Calculated properties

## amorphous InGaZnO4 of low density (5.24 g/cm³), Zn atom (bonded to 4 O; 3.49 Å from the defect) at interstitial H (charge +1; as a hydroxyl; nearest metals Ga at 2.4 Å, Zn at 2.5 Å, Ga at 2.7 Å, Ga at 3.4 Å and Zn at 3.5 Å)
HSE06 on r2SCAN geometries results
remark: such values missed their lab check; a learned potential made the glass
⁶⁷Zn quadrupolar coupling constant C_Q: -29.2 MHz